Calculated properties

Calculations on VWIr6 (P-6m2) with r2SCAN meta-GGA yield a states at Fermi level with spin-orbit coupling of 0.47 per eV per atom and a cohesive energy with spin-orbit coupling of 6.78 eV/atom.
With r2SCAN meta-GGA, we obtain for Ag₂HgRuF₈ (P2/m, #10) a distance to the next valence band of its spin of 0.48 eV.